At the DFT-LDA level, MnCu3Te4 [P-43m] shows a volume of 22.8 Å³ per atom.
At the DFT (PBEsol) level, DySH [P-6m2] shows a volume of 14.4 Å³ per atom.
At the DFT (PBEsol) level, AgNb4 [I4/m, tetragonal] shows a volume of 17.6 Å³ per atom.
According to r2SCAN meta-GGA, AgW [Pm-3m, cubic] (at 12 gigapascals) has a volume of 15.6 Å³ per atom.